Simulation summary

## VCoB2 [I-4m2]
SevenNet-l3i5 (machine-learned potential) results
formation enthalpy: -0.6 eV/atom

## YInGa4Al2N8 [Pm], uniaxial strain ∥ [100]: -2.4%
LDA results
calculated direct band gap: 1.605 eV

## Li6CS [P-6m2]
PBEsol results
formation enthalpy: -0.3 eV/atom

## CdHgSeTe [P3m1]
MACE-MPA-0 (machine-learned potential) results
B_0: 35 GPa